{"formula": "La5PAs4 (010)", "sg": "#71", "case": "film thickness 9.1 Å", "xc": "r²SCAN+D3(BJ)-ATM", "ionisation energy [eV]": 3.77}
{"formula": "Pt2SSe3", "sg": "#6", "case": "atomically thin sheet, 2-layer-thick film", "xc": "LDA", "remark": "doubtful", "ionisation energy [eV]": 5.50}
{"formula": "potassium hexafluoroiridate(V) (KIrF6)", "sg": "#166", "case": "(11-20) facet, film thickness 3.8 Å", "xc": "HISS", "ionisation energy [eV]": 9.29}
{"formula": "LaPbSbO6 (11-20)", "sg": "#149", "case": "film thickness 8.2 Å", "xc": "r²SCAN", "ionisation energy [eV]": 7.05}